First-principles data

intermetallic PdCu₂Al (space group F4̄3m) / r²SCAN / volume per atom: 13.0 A^3/atom